Calculated properties

* bare α-Al2O3(0001), surface Al atom (bonded to 6 O; 1.0 Å below the surface's top heavy atom; one of 7 alike): PBEsol ΔSCF on r²SCAN+rVV10 geometries (remark: its calibration, in a metal, may not carry over) Al 2p3/2 BE (vs. E_vac, one-point calibration to experiment) 78.01 eV
* bare NiAl(110), surface Al atom (bonded to 6 Ni and 4 Al, and to Ga of the adsorbate; level with the adsorbate-free surface's top heavy atom) beside reacted GaEt3 (split into C4H10Ga (on Al and Ni) and C2H5 (on Al and Ni)), coverage 1.08 per nm²: PBEsol ΔSCF on r²SCAN+rVV10 geometries (remark: its lab check passed, but had no case like this; its calibration, in a metal, may not carry over; other products may be lower) Al 2p3/2 binding energy (referenced to the Fermi level, calibrated to one measured line) 72.55 eV
* AlN(0001), with OH on three in four of the top Al atoms and H2O on the rest, surface Al atom (bonded to O and 3 N; 1.8 Å below the surface's top heavy atom; one of 12 alike): r²SCAN ΔSCF on r²SCAN+rVV10 geometries (remark: its lab check passed, but had no case like this; the slab has an unscreened polarization field; the surface is metastable, as it has a lower form; its calibration, in a metal, may not carry over) Al 2p3/2 BE (vs. E_vac, one-point calibration to experiment) 78.31 eV
* clean (110)-oriented RuAl surface, surface Al atom (bonded to 6 Ru and 3 Al, and to Cl of the adsorbate; level with the adsorbate-free surface's top heavy atom; one of 2 alike) beside reacted GeCl4 (split into ClGe (on Ru) and 3 × Cl (on Al and Ru)), adsorbate coverage of 1.00 per nm²: r²SCAN ΔSCF on r²SCAN+rVV10 geometries (remark: its lab check passed, but had no case like this; its calibration, in a metal, may not carry over; other products may be lower) Al 2p3/2 binding energy (referenced to the Fermi level, calibrated to one measured line) 72.33 eV
* adsorbate-free Al(111), surface Al atom (bonded to 9 Al, and to O of the adsorbate; 0.2 Å above the adsorbate-free surface's top heavy atom) beside the adsorbed product of the step MoO2Cl2 → MoO2Cl* + Cl*, adsorbate coverage of 0.91 per nm²: r²SCAN ΔSCF on r²SCAN+rVV10 geometries (remark: its lab check passed, but had no case like this; not fully relaxed in its magnetic state; the product may have lower forms) Al 2p3/2 binding energy (referenced to the Fermi level, calibrated to one measured line) 72.84 eV, Al 2p3/2 BE shift from the substrate signal 0.19 eV, initial-state Al 2p3/2 chemical shift referenced to the substrate signal 0.01 eV, final-state term of ΔE_B(Al 2p3/2) relative to the substrate peak 0.18 eV
* α-cristobalite SiO2(101) surface with 4.9 single silanol groups per nm², Al atom (in CH3Al; bonded to C, and to 2 O of the surface) of the adsorbed product of the step O-AlMe2* + H → O-AlMe* + CH4 (earlier: AlMe3 monomer binds at O-H and loses Me as CH4), adsorbate coverage of 0.61 per nm²: r²SCAN ΔSCF on r²SCAN+rVV10 geometries (remark: its lab check passed, but had no case like this; its calibration, in a metal, may not carry over; the product may have lower forms) E_B(Al 2p3/2) (adsorbate-free surface E_vac = 0, calibrated to one experimental line) 79.48 eV
* Si(100)-(2×1) with one OH and one H coadsorbed on each dimer in a non-alternating arrangement along the row, Al atom (bonded to H and 2 C, and to O of the surface) of intact adsorbed AlHMe2, adsorbate coverage of 0.85 per nm²: PBEsol ΔSCF on r²SCAN+rVV10 geometries (remark: its lab check passed, but had no case like this; its calibration, in a metal, may not carry over) E_B(Al 2p3/2) (adsorbate-free surface E_vac = 0, calibrated to one experimental line) 77.04 eV